DFT results

Trichloro(cyclopentadienyl)hafnium adsorbed on a full inhibitor layer of butanethiol (bound by BuSH → C4H9S* + ½ H2; 5.7 per nm²) on clean (0001) surface of ruthenium (lateral cell area: 1.57 nm²) was studied in r2SCAN+rVV10, where its shortest H···H distance between the molecule and an inhibitor equals 2.27 Å, its vertical position of the precursor's Hf atom relative to the topmost non-hydrogen atom of the unperturbed layer, positive above equals 3.2 Å and its net QTAIM (Bader) charge of the adsorbed species equals 0.00 e.